crystal; space group; case; method; surface energy per unit area [J/m2]
Ba4Mg5Y; P4/mmm; (110) surface, 8.7 Å film; PET-OMat-S (machine-learned potential); 0.36